Calculated properties

F-43m InAs(110) on Fm-3m HfO2(110) was studied in r2SCAN+rVV10 with HSE06 band edges, where its valence offset (film less substrate) equals 2.68 eV and its conduction offset (film less substrate) equals -2.46 eV.

Within r2SCAN, amorphous Zn0.9Hf0.1O1.1 on Ge (remark: a learned potential made the glass; this method failed its lab check) is found to have an insulator density of 5.945 g/cm³ and an insulator's optical permittivity of 4.163.

Within r2SCAN+rVV10, the interface between La(111) and B-terminated W2B(001) is found to have a work of separation of 3.14 J/m², a work of adhesion (at most twice the metal's surface energy) of 1.70 J/m², a contact angle of 0 degrees and a spacing of 2.05 Å.

Within r2SCAN, the TaRh3/SiGe(110) contact is found to have an interface energy of -0.39 J/m².

Within r2SCAN, La in place of Si at the interface of SiO2 on Si(110), abrupt model (0.8×10¹⁴ per cm²) (remark: an idealized interface; this method failed its lab check) is found to have a segregation energy (from the interior of Si) of -3.12 eV.

Experiment gives Au on GaP a Schottky barrier for electrons of 1.28 eV (photoresponse) and a Schottky barrier for holes of 0.75 eV (p-type). Within r2SCAN with HSE06 band edges, the Au/GaP(110) contact (remark: this method failed a lab check: a barrier's change between two contacts on one III–V crystal; this method failed a lab check: a barrier's change between two nitrides or other such compounds on Si or Ge) is found to have an electron barrier of 1.46 eV and a hole barrier of 0.78 eV.

Experimentally, the interface of GaAs with AlAs has a conduction band offset of 0.29 eV (AlAs's edge is the higher, 300 K). F-43m AlAs(110) covered by F-43m GaAs(110) was studied in r2SCAN+rVV10 (remark: this method missed its lab check), where its conduction offset (film less substrate) equals -0.19 eV.

the interface between Na(110) and TiB(210) was studied in r2SCAN+rVV10, where its work of separation equals 1.19 J/m², its work of adhesion (at most twice the metal's surface energy) equals 0.53 J/m², its contact angle equals 0 degrees and its spacing equals 2.35 Å.

amorphous Zn0.9Sr0.1O1 on GaN was studied in r2SCAN with hybrid band edges (remark: a learned potential made the glass; this method failed a lab check: barrier for electrons), where its electron barrier equals -0.329 eV.

Within r2SCAN+rVV10, I4/mmm Pt2Si(112)/R3c BiFeO3(11-20) is found to have a shortest distance across of 1.69 Å and an interface dipole of 0.58 eV.

the Cr3Si/InAlAs2(001) contact was studied in r2SCAN with HSE06 band edges (remark: this method failed a lab check: a barrier's change between two contacts on one III–V crystal; this method failed a lab check: a barrier's change between two nitrides or other such compounds on Si or Ge), where its electron barrier equals 0.57 eV and its hole barrier equals 0.79 eV.

Within r2SCAN+rVV10, Pnma SrV2O6(001) on Amm2 BaTiO3(010) is found to have a work of separation of 0.76 J/m², a shortest distance across of 2.02 Å and an interface dipole of 0.41 eV.

Within r2SCAN, crystalline MoW in contact with a-HfO2, with 7 interfacial O atoms per nm² (remark: a learned potential made the glass; this method failed its lab check) is found to have an effective work function of 4.148 eV.

Within r2SCAN+rVV10, the interface between Ta(110) and SrHfO3(001) is found to have a spacing of 1.75 Å.

a KTaxSb1−xO3 (x = 0.5)/KTaxNb1−xO3 (x = 0.5) heterostructure, strained to SrTiO3 (001) was studied in a dielectric-dependent hybrid + SOC (remark: this method failed a lab check: barrier for electrons), where its electron barrier from the first layer into the second equals -1.624 eV.

the BaSi6/ZnO(10-10) contact was studied in r2SCAN with HSE06 band edges (remark: this method failed its lab check), where its electron barrier equals -0.42 eV and its hole barrier equals 2.92 eV.

Within r2SCAN+rVV10, R-3m BaGeF6(11-20)/F-43m AlAs(110) is found to have a work of separation of 0.21 J/m², a shortest distance across of 1.91 Å and an interface dipole of -0.87 eV.

Within r2SCAN+rVV10 with HSE06 band edges, the P63/mmc Ta3AlC2(0001)/Fm-3m Na2Se(111) interface (remark: this method failed a lab check: a barrier's change between two metals on one substrate) is found to have an electron barrier of 0.05 eV and a hole barrier of 2.90 eV.

P63/mmc Re(10-10) on P-421m BaTe3(100) was studied in r2SCAN+rVV10 (remark: this method failed a lab check: work of separation), where its work of separation equals 2.26 J/m².

Within a dielectric-dependent hybrid + SOC, a β-Ga2O3/β-AlInxGa1−xO3 (x = 0.25) heterostructure, strained to β-AlGaO3 (−201) (remark: this method failed a lab check: barrier for holes) is found to have a hole barrier from the first layer into the second of 0.024 eV.

a CaZrxTi1−xO3 (x = 0.25)/LaxBi1−xGaO3 (x = 0.5) heterostructure, strained to K0.5Na0.5TaO3 (001) was studied in a dielectric-dependent hybrid + SOC (remark: this method failed a lab check: barrier for electrons), where its electron barrier from the first layer into the second equals 0.837 eV.

P213 RuSi(100)/P21/c Ba3As14(001) was studied in r2SCAN+rVV10, where its work of separation equals 1.28 J/m², its shortest distance across equals 2.39 Å and its interface dipole equals -0.10 eV.

Within r2SCAN+rVV10, the Cr(100)–GeSe monolayer interface (remark: the sheet didn't stay whole) is found to have a unrelaxed work of separation of 4.268 J/m², a spacing of 1.504 Å, a work function of the contact of 4.159 eV and a change of vacuum level on adding the sheet of -0.342 eV.

the La/ZnO(10-10) contact was studied in r2SCAN with HSE06 band edges (remark: this method failed its lab check), where its electron barrier equals -0.12 eV and its hole barrier equals 2.62 eV.

P42/mnm IrO2(101) on F-43m InP(110) was studied in r2SCAN+rVV10, where its shortest distance across equals 1.66 Å and its interface dipole equals 0.70 eV.

Within r2SCAN with HSE06 band edges, ZrRh3 on Ge(110) (remark: this method failed its lab check) is found to have an electron barrier of 0.57 eV and a hole barrier of 0.08 eV.

crystalline Ti3Mo in contact with a-ZrO2, with 7 interfacial O atoms per nm² was studied in r2SCAN (remark: a learned potential made the glass; this method failed its lab check), where its effective work function equals 3.574 eV.

Within dielectric-dependent PBE0, amorphous Hf0.8Al0.2O1.9 on Si3Ge (remark: a learned potential made the glass; this method failed its lab check) is found to have a calculated insulator gap of 6.390 eV.

Bi(0001) on MoN(10−10) (δ-MoN structure) was studied in r2SCAN+rVV10, where its work of separation equals 0.70 J/m², its work of adhesion (at most twice the metal's surface energy) equals 0.62 J/m², its contact angle equals 0 degrees and its spacing equals 2.22 Å.

Pm-3m ScPd3(100)/Fm-3m MgSe(100) was studied in r2SCAN+rVV10 (remark: this method failed a lab check: work of separation), where its work of separation equals 1.51 J/m².

the interface between Cr(110) and Ta-terminated tungsten carbide-type TaN(10−12) was studied in r2SCAN+rVV10, where its work of separation equals 3.67 J/m², its work of adhesion (at most twice the metal's surface energy) equals 3.67 J/m², its contact angle equals 80 degrees and its spacing equals 2.15 Å.

Within r2SCAN, Sb_Si at the TiN(001)/Si(001) interface (1.35×10¹⁴ atoms/cm²) (remark: a nearly equal site gives another shift; the reference site may not be converged; a lone dopant may differ; an idealized interface; this method failed its lab check) is found to have a segregation energy (from the interior of Si) of -1.27 eV.